Within PBEsol on HSE06 geometries, Ag on Zn's site next to N on O's site in wurtzite ZnO (P63mc) (charge 0, spin 1, about C1 symmetry, nucleus: Zn with 3 O at 1.95 Å and 1 N at 2.08 Å, 2.08 Å from the atom with the most spin) (remark: the ground state is unsure) is found to have a CQ(⁶⁷Zn) of 19.7 MHz and a ∫(ρ↑ − ρ↓) dV over the atom's Voronoi cell of 0.059 electrons.
Within DD-PBE0 on HSE06 geometries, Cl on O's site next to Zn on Ga's site in β-Ga2O3 (C2/m) (charge +1, spin 1/2, on the Ga site with 4 O at a mean 1.84 Å and the O site with 3 Ga at a mean 1.91 Å, about C1 symmetry, nucleus: Zn with 3 O at 1.84 to 1.93 Å and 1 Cl at 2.31 Å, part of the defect, 1.93 Å from the atom with the most spin) is found to have a CQ(⁶⁷Zn) of 40.2 MHz and a ∫(ρ↑ − ρ↓) dV over the atom's Voronoi cell of -0.002 electrons.
Within HSE, a Ga–Li defect pair (Ga_Zn–Li_Zn) in ZnGaInO4 (P2/m, monoclinic) (Ga and Zn ordered in rows, charge +1, spin 1/2, about C1 symmetry, nucleus: Zn with 4 O at 1.96 to 2.04 Å, 2.04 Å from the atom with the most spin) is found to have a CQ(⁶⁷Zn) of 14.0 MHz, an asymmetry of the EFG tensor of 0.44, a ∫(ρ↑ − ρ↓) dV over the atom's Voronoi cell of -0.002 electrons, a site-projected net spin of s character (PAW sphere) of -0.003 electrons, a p-projected spin magnetization within the atom's PAW sphere of -0.005 electrons and a Nd↑ − Nd↓ in the atom's PAW sphere of 0.007 electrons.
A Ca–Zn defect pair (Ca_Al–Zn_Al) in wurtzite AlN (P63mc, hexagonal) (charge +1, spin 3/2, about Cs symmetry, nucleus: Zn with 4 N at 1.97 to 2.07 Å, part of the defect, 3.96 Å from the atom with the most spin) was studied in r2SCAN on HSE06 geometries (remark: a state with opposed spins is lower; the ground state is unsure), where its CQ(⁶⁷Zn) equals 32.2 MHz and its ∫(ρ↑ − ρ↓) dV over the atom's Voronoi cell equals 0.053 electrons.
A Zn–Co defect pair (Zn_Si–Co_i) in diamond cubic Si (charge -1, spin 1, about C3v symmetry, nucleus: Zn with 4 Si at 2.30 to 2.43 Å and 1 Co at 2.40 Å, part of the defect, 2.4 Å from the atom with the most spin) was studied in r2SCAN on HSE06 geometries, where its CQ(⁶⁷Zn) equals -25.5 MHz and its ∫(ρ↑ − ρ↓) dV over the atom's Voronoi cell equals 0.075 electrons.
Within PBEsol on HSE06 geometries, Ga on Al's site next to Zn on Al's site in α-Al2O3 (R-3c) (charge 0, spin 1/2, about C1 symmetry, nucleus: Zn with 5 O at 1.91 to 2.16 Å, part of the defect, 2.26 Å from the atom with the most spin) (remark: HSE06, which gave the structure, may spread the hole too far) is found to have a CQ(⁶⁷Zn) of 27.4 MHz and a ∫(ρ↑ − ρ↓) dV over the atom's Voronoi cell of 0.097 electrons.